First-principles data

According to DFT (r2SCAN), a Ru substitutional on Al in IrAl (No. 221) (remark: not checked against measurements; the ideal crystal is unstable in this method) has a solution energy of Ru relative to bulk Ru and bulk Al of 3.94 eV.